{"formula": "InAlBAs3", "sg": "No. 156", "case": "P3m1 order with 33% unlike pairs", "xc": "LAK", "density of states within about 0.4 eV of the Fermi energy [states/eV per atom]": 0.042}
{"formula": "gold nickel phosphide (Au5NiP)", "sg": "No. 123", "xc": "DFT-HSE06", "atomic volume [Å3/atom]": 16.9}
{"formula": "PNO2F6", "sg": "No. 12", "case": "-2% biaxial strain in the (001) plane", "xc": "B1WC", "calculated direct band gap [eV]": 5.476}
{"formula": "Ti4Ta4TeSe3", "sg": "No. 107", "xc": "rVV10", "polycrystalline shear wave velocity [km s⁻¹]": 2.072, "θD from the mean sound velocity [K]": 252.5}